gaseous RhF(NH2), name: amidofluororhodium by ωB97X-D3(BJ) (remark: a ground state's spin is unsure) → Hirshfeld charge q(Rh) 0.50 e, Hirshfeld charge q(F) -0.36 e, amido ligand charge (Hirshfeld) -0.13 e, Hirshfeld spin population ρ_spin(Rh) 2.39, Hirshfeld spin population ρ_spin(F) 0.20, Hirshfeld spin on NH2 0.41
surface-hydroxylated m-HfO₂(1̄11) (2.3 OH_t and 2.3 OH_br per nm²), O atom (in HMoO3; bonded to H and Mo) of the adsorbed product of the step O-MoO2Cl* + H2O → O-MoO2(OH)* + HCl (earlier: MoO2Cl2 binds at O-H and loses Cl as HCl), coverage 0.76 per nm² by r²SCAN+rVV10 (remark: the product may have lower forms) → O–H bond length 0.96 Å, O–Mo bond length 1.87 Å, height z (z = 0 at the top heavy atom of the adsorbate-free surface) 2.5 Å